CaZnGeO4 (Pnma); r²SCAN+U; ΔE_f: -2.35 eV atom⁻¹
Al4Sc2Ba6O15 (P2/c); r2SCAN meta-GGA; ΔE_f: -3.32 eV atom⁻¹
Y3Ca (P-6m2); r2SCAN meta-GGA; cell volume per atom: 35.3 Å^3/atom
Gd4CaO7 (C2/m); r2SCAN meta-GGA; largest atomic magnetic moment: 6.85 μB; net magnetization: 0.00 T; energy advantage of parallel spin alignment over the best alternative arrangement: -3 meV per magnetic atom
La5Sb3 (P63/mcm); r2SCAN meta-GGA; calculated density: 6.63 g/cm^3; energy relative to competing phases: 15 meV/atom; cohesive energy: 4.59 eV atom⁻¹; density of states at the Fermi energy: 0.80 per eV per atom
InCu2Ca (Pmma); r2SCAN meta-GGA; modulus of rigidity (G): 33 GPa; Young's modulus (Y): 86 GPa
Hf3BN2 (Immm); RPBE; ΔE_H (RPBE): -0.368 eV
CuAuS (Cmme); r2SCAN meta-GGA; modulus of rigidity (G): 3 GPa; Young's modulus (Y): 8 GPa
Cu7Ni5(01-13) surface (P-3m1); r2SCAN meta-GGA; surface energy σ: 1.86 J m⁻²
WYN3 (C2/c); an optimally tuned hybrid with spin-orbit coupling; calculated E_gap: 3.42 eV
Tb2FeSi2 (C2/m); r²SCAN+rVV10; calculated density: 7.38 g/cm^3; energy relative to competing phases: 30 meV/atom; density of states at the Fermi energy: 0.45 per eV per atom
Sc3Mg2Os (P-3m1); r2SCAN meta-GGA; ΔE_f: -0.19 eV atom⁻¹
TaV2C2 (R-3m); r2SCAN meta-GGA; cell volume per atom: 11.1 Å^3/atom
Au2Mg(110) surface (I4/mmm); r2SCAN meta-GGA; electron work function: 4.37 eV
AlLiCl4 (P-42c); r2SCAN meta-GGA; bulk modulus K: 9 GPa
NiTaAs (Pnma); DFT (PBEsol); modulus of rigidity (G): 77 GPa; Young's modulus (Y): 207 GPa